First-principles data

r2SCAN+D3(BJ)-ATM gives Ag2Al in Cmmm a density of states within about 0.2 eV of the Fermi level of 0.239 states/eV per atom.
HSE06 predicts that TaPt2 in Cmcm (strained +3% in shear between [001] and [100]) has a density of states within about 0.2 eV of the Fermi level of 0.279 states/eV per atom, an energy relative to the unstrained cell of 5.108 meV/atom and a shear stress of 3.324 GPa.
HSE06 predicts that V2S3 (vanadium(III) sulfide) in R-3c (P = 6 GPa) has a density of states within about 0.2 eV of the Fermi level of 0.182 states/eV per atom.
TM gives La2PSb in P4/mmm a density of states within about 0.2 eV of the Fermi level of 0.102 states/eV per atom.